Mg2CdTeSe2 (space group #36) by the study of doping limits (r2SCAN+rVV10, against HSE06's band edges) => n-type doping limit below the conduction band minimum -0.078 eV, p-type pinning energy relative to the VBM 0.13 eV
Hg2Cd2ZnTe5 (space group #119) by the study of doping limits (r2SCAN+rVV10, against HSE06's band edges) => n-type doping limit below the conduction band minimum -0.10 eV, p-type pinning energy relative to the VBM -0.35 eV
MgZn2Se2S (space group #36) by the study of doping limits (r2SCAN+rVV10, against HSE06's band edges) => n-type doping limit below the conduction band minimum 0.12 eV, p-type pinning energy relative to the VBM -0.19 eV
ilmenite zinc metastannate by the study of doping limits (r2SCAN, against HSE06's band edges) => n-type doping limit below the conduction band minimum -0.63 eV, p-type pinning energy relative to the VBM 2.04 eV
MgHg2Cd2Se5 (space group #119) by the study of doping limits (r2SCAN+rVV10, against HSE06's band edges) => n-type doping limit below the conduction band minimum -0.47 eV
CaTi2O5 (space group #59) by the study of doping limits (r2SCAN, against HSE06's band edges) => n-type doping limit below the conduction band minimum -0.41 eV, p-type pinning energy relative to the VBM 1.67 eV
KBi2CuS4 (space group #36) by the study of doping limits (r2SCAN+rVV10, against HSE06's band edges) => n-type doping limit below the conduction band minimum 0.41 eV, p-type pinning energy relative to the VBM 0.51 eV, max(n-type doping limit below CBM, p-type doping limit above VBM) 0.51 eV
Cu2MgSiTeSe3 (space group #8) by the study of doping limits (r2SCAN+rVV10, against HSE06's band edges) => n-type doping limit below the conduction band minimum 1.33 eV, p-type pinning energy relative to the VBM -0.19 eV
rhombohedral BiAlO3 (space group R3c) by the study of doping limits (r2SCAN, against HSE06's band edges) => n-type doping limit below the conduction band minimum 1.17 eV, p-type pinning energy relative to the VBM 1.01 eV
Ba3(AsO4)2 (space group R-3m) by the study of doping limits (r2SCAN, against HSE06's band edges) => n-type doping limit below the conduction band minimum 1.42 eV, p-type pinning energy relative to the VBM 1.33 eV
MgCdTeS (space group #160) by the study of doping limits (r2SCAN+rVV10, against HSE06's band edges) => n-type doping limit below the conduction band minimum -0.09 eV, p-type pinning energy relative to the VBM -0.63 eV
Ba2InO3Br (space group #129) by the study of doping limits (r2SCAN, against HSE06's band edges) => n-type doping limit below the conduction band minimum 0.30 eV, p-type pinning energy relative to the VBM 0.79 eV
LiGeTaO5 (space group #15) by the study of doping limits (r2SCAN, against HSE06's band edges) => n-type doping limit below the conduction band minimum 1.80 eV
Sc2SeS2 (space group #71) by the study of doping limits (r2SCAN, against HSE06's band edges) => n-type doping limit below the conduction band minimum -0.44 eV, p-type pinning energy relative to the VBM 0.53 eV, doping limit (lesser of n-type and p-type) -0.44 eV
alpha-lanthanum sulfide by the study of doping limits (r2SCAN, against HSE06's band edges) => n-type doping limit below the conduction band minimum -1.308 eV, p-type pinning energy relative to the VBM 0.25 eV
Ba2Sr5B4S13 (space group #15) by the study of doping limits (r2SCAN+rVV10, against HSE06's band edges) => n-type doping limit below the conduction band minimum 0.699 eV, p-type pinning energy relative to the VBM 0.06 eV
cadmium cyanamide (space group #166) by the study of doping limits (r2SCAN, against HSE06's band edges) => n-type doping limit below the conduction band minimum 1.03 eV, p-type pinning energy relative to the VBM 0.54 eV
MgSnN2 (space group Pna21) by the study of doping limits (r2SCAN, against HSE06's band edges) => n-type doping limit below the conduction band minimum -0.55 eV, p-type pinning energy relative to the VBM 1.16 eV, max(n-type doping limit below CBM, p-type doping limit above VBM) 1.16 eV
HgCd4Te5 (space group #160) by the study of doping limits (r2SCAN+rVV10, against HSE06's band edges) => n-type doping limit below the conduction band minimum -0.15 eV, p-type pinning energy relative to the VBM -0.22 eV
HfGeTe3 (space group #62) by the study of doping limits (r2SCAN+rVV10, against HSE06's band edges) => n-type doping limit below the conduction band minimum 0.00 eV, p-type pinning energy relative to the VBM -0.43 eV, doping limit (lesser of n-type and p-type) -0.43 eV
Ba2Sr2As2O (space group #139) by the study of doping limits (r2SCAN+rVV10, against HSE06's band edges) => n-type doping limit below the conduction band minimum -1.06 eV, p-type pinning energy relative to the VBM -0.54 eV, doping limit (lesser of n-type and p-type) -1.06 eV
Ruddlesden-Popper strontium orthotitanate (space group #139) by the study of doping limits (r2SCAN, against HSE06's band edges) => n-type doping limit below the conduction band minimum -1.49 eV, p-type pinning energy relative to the VBM 0.93 eV
Cu4Mo5O17 (space group #2) by the study of doping limits (r2SCAN, against HSE06's band edges) => n-type doping limit below the conduction band minimum 0.692 eV
Bi2OSe2 (space group #129) by the study of doping limits (r2SCAN+rVV10, against HSE06's band edges) => n-type doping limit below the conduction band minimum 0.03 eV, p-type pinning energy relative to the VBM 0.11 eV